DFT results

Calculations on CuLi₂O₁₂P₄ (space group P1̄) with r²SCAN+U yield a site moments (Cu) of 0.74 μB.

With r2SCAN, we obtain for Mn₂Zr₃ (space group C2/c) a site moments (Mn) of 3.45 μB.